compound, theory, remark, result
single K atom on free-standing monolayer 1H-TaS2 with one S of the top layer substituted by O, RPBE on rev-vdW-DF2 geometries, not checked against measurements, "ΔE‡ for downward passage through the sheet, relative to the landing site on the upper face 7.87 eV; Eb(bottom→top) through the sheet, referenced to the landing site 7.71 eV"
one Sr atom on a free-standing pristine PtSe2 monolayer with the octahedral 1T structure, r²SCAN+rVV10, not checked against measurements; may not be converged, through-sheet diffusion barrier from where the atom lands 3.01 eV
Bi single atom on defective free-standing 1H-MoS2 monolayer with one missing Mo atom, RPBE on r²SCAN+rVV10 geometries, not checked against measurements; a trap on the path costs more to leave; assumes that the spin changes freely; leaving the opening costs more, through-sheet diffusion barrier from where the atom lands 1.25 eV
one Nb atom on free-standing monolayer h-BN with a four-atom hole (one N and its three neighbours) whose 6 rim atoms each carry one H, rev-vdW-DF2 on r²SCAN+rVV10 geometries, not checked against measurements; a trap on the path costs more to leave; assumes that the spin changes freely, through-sheet diffusion barrier from where the atom lands 0.70 eV
lone gold atom on a free-standing one-layer 1T-HfSe2 membrane with one missing Se atom in the top face, r²SCAN+rVV10, not checked against measurements, "ΔE‡ for downward passage through the sheet, relative to the landing site on the upper face 3.88 eV; Eb(bottom→top) through the sheet, referenced to the landing site 0.76 eV"
one Sr atom on free-standing pristine monolayer 1H-TaS2, rev-vdW-DF2, not checked against measurements, through-sheet diffusion barrier from where the atom lands 6.52 eV
lone bismuth atom on a free-standing one-layer 1H-MoSe2 membrane with one vacant Se column (two Se atoms missing), rev-vdW-DF2 on r²SCAN+rVV10 geometries, not checked against measurements, through-sheet diffusion barrier from where the atom lands 2.55 eV
lone hafnium atom on a free-standing one-layer 1H-WSe2 membrane with one vacant Se column (two Se atoms missing), HSE06+rVV10 on r²SCAN+rVV10 geometries, not checked against measurements; leaving the opening costs more, through-sheet diffusion barrier from where the atom lands 3.15 eV
one Cl atom on pristine 2D SiO2 (freestanding hexagonal bilayer), HSE06-D3(BJ) on r²SCAN+rVV10 geometries, "r2SCAN+rVV10 missed the one such barrier measured; the atom probably desorbs more easily than it passes; partly strain, at r2SCAN+rVV10's lattice constant", permeation barrier across the sheet relative to the landing site 0.77 eV; barrier to pass through the sheet from its deepest site 0.72 eV
one Co atom on free-standing monolayer h-BN with a four-atom hole (one N and its three neighbours) whose 6 rim atoms each carry one H, r²SCAN+rVV10, not checked against measurements, through-sheet diffusion barrier from where the atom lands 0.74 eV
one Sn atom on a perfect GaSe monolayer without a substrate, r²SCAN+rVV10, not checked against measurements; may not be converged; assumes that the spin changes freely, through-sheet diffusion barrier from where the atom lands 1.36 eV
one Re adatom on unsupported graphene with a four-atom hole (a C and its three first neighbours) whose 6 dangling bonds are each passivated by one H, RPBE on r²SCAN+rVV10 geometries, not checked against measurements; a trap on the path costs more to leave; assumes that the spin changes freely; leaving the opening costs more, through-sheet diffusion barrier from where the atom lands 0.57 eV
single Na atom on freestanding 1H-MoSe2 monolayer with two adjacent Se column vacancies (four Se atoms missing), RPBE on r²SCAN+rVV10 geometries, not checked against measurements, through-sheet diffusion barrier from where the atom lands 2.26 eV
one Sr atom on free-standing monolayer 1H-WS2 with one S vacancy in the upper face, RPBE on r²SCAN+rVV10 geometries, not checked against measurements; assumes that the spin changes freely, "ΔE‡ for downward passage through the sheet, relative to the landing site on the upper face 10.40 eV; Eb(bottom→top) through the sheet, referenced to the landing site 8.98 eV"
one Au atom on free-standing graphene with a divacancy whose 4 rim atoms are replaced by N and O in turn, HSE06+rVV10 on r²SCAN+rVV10 geometries, not checked against measurements, through-sheet diffusion barrier from where the atom lands 0.88 eV
"one Cu atom on free-standing pristine graphene, at 6% biaxial tension", r²SCAN+rVV10, not checked against measurements, through-sheet diffusion barrier from where the atom lands 4.32 eV
"one Sn atom on free-standing monolayer 1H-MoSe2 with two Se vacancies, one in each face and as close as they can be", rev-vdW-DF2 on r²SCAN+rVV10 geometries, not checked against measurements, through-sheet diffusion barrier from where the atom lands 2.55 eV
Cr (single atom) / free-standing 1L h-BN with one V_N, rev-vdW-DF2 on r²SCAN+rVV10 geometries, not checked against measurements, "ΔE‡ for downward passage through the sheet, relative to the landing site on the upper face 2.59 eV; Eb(bottom→top) through the sheet, referenced to the landing site 2.59 eV"
one Rh atom on free-standing monolayer h-BN with a single B vacancy, r²SCAN+rVV10, not checked against measurements; leaving the opening costs more, through-sheet diffusion barrier from where the atom lands 2.57 eV
single Ir atom on free-standing graphene with a C monovacancy, RPBE on r²SCAN+rVV10 geometries, not checked against measurements; leaving the opening costs more, through-sheet diffusion barrier from where the atom lands 3.64 eV
one Nb atom on free-standing monolayer 1H-MoSe2 with one Mo vacancy, r²SCAN+rVV10, "not checked against measurements; the atom falls into the opening, which then holds it; a hop in from further out wasn't calculated; leaving the opening costs more", through-sheet diffusion barrier from where the atom lands 0.00 eV
lone cobalt atom on a free-standing one-layer 1T-HfSe2 membrane with one missing Se atom in the top face, RPBE on r²SCAN+rVV10 geometries, not checked against measurements, "ΔE‡ for downward passage through the sheet, relative to the landing site on the upper face 0.72 eV; Eb(bottom→top) through the sheet, referenced to the landing site 1.57 eV"
Zr (single atom) / free-standing 1L h-BN with one V_N, HSE06+rVV10 on r²SCAN+rVV10 geometries, not checked against measurements; a trap on the path costs more to leave, "ΔE‡ for downward passage through the sheet, relative to the landing site on the upper face 3.21 eV; Eb(bottom→top) through the sheet, referenced to the landing site 3.21 eV"
single Bi atom on freestanding 1H-WS2 monolayer with two adjacent S vacancies in the top S layer, HSE06+rVV10 on r²SCAN+rVV10 geometries, not checked against measurements, "ΔE‡ for downward passage through the sheet, relative to the landing site on the upper face 7.85 eV; Eb(bottom→top) through the sheet, referenced to the landing site 4.90 eV"
one Sn atom on free-standing graphene with a divacancy whose 4 rim atoms are each terminated by one H, HSE06+rVV10 on r²SCAN+rVV10 geometries, not checked against measurements, through-sheet diffusion barrier from where the atom lands 2.90 eV
one Rh atom on free-standing monolayer 1T-HfSe2 with one Se vacancy in the upper face, rev-vdW-DF2 on r²SCAN+rVV10 geometries, not checked against measurements; may not be converged; leaving the opening costs more, "ΔE‡ for downward passage through the sheet, relative to the landing site on the upper face 1.01 eV; Eb(bottom→top) through the sheet, referenced to the landing site 0.81 eV"
"one Ti adatom on 2% biaxially tensile-strained free-standing monolayer 1H-MoS2 with two S vacancies, one on each face, as near as they can be", HSE06+rVV10 on r²SCAN+rVV10 geometries, not checked against measurements, through-sheet diffusion barrier from where the atom lands 2.70 eV
one Co atom on a perfect InSe monolayer without a substrate, rev-vdW-DF2 on r²SCAN+rVV10 geometries, not checked against measurements; a trap on the path costs more to leave, through-sheet diffusion barrier from where the atom lands 0.51 eV
lone scandium atom on a free-standing one-layer 1H-WS2 membrane with one vacant S column (two S atoms missing), HSE06+rVV10 on r²SCAN+rVV10 geometries, not checked against measurements, through-sheet diffusion barrier from where the atom lands 4.90 eV
one Pd atom on a free-standing pristine HfSe2 monolayer with the octahedral 1T structure, RPBE on r²SCAN+rVV10 geometries, not checked against measurements; may not be converged, through-sheet diffusion barrier from where the atom lands 1.85 eV
single Cd adatom on a free-standing pristine 1H-WS2 monolayer, r²SCAN+rVV10, not checked against measurements, through-sheet diffusion barrier from where the atom lands 8.61 eV
one Al adatom on free-standing monolayer 1H-MoS2 with a pore made by emptying the three S columns around one ring, HSE06+rVV10 on r²SCAN+rVV10 geometries, not checked against measurements; leaving the opening costs more, through-sheet diffusion barrier from where the atom lands 1.01 eV